Calculations on MnO5Sr4 (space group P-1, #2) with r2SCAN+U (remark: the magnetic order is undecided) yield a largest local moment of 4.28 μB, a magnetisation μ0M of 0.36 T and a magnetic energy difference ΔE = E_other − EFM (lowest-energy other order) of 0.0 meV per magnetic atom.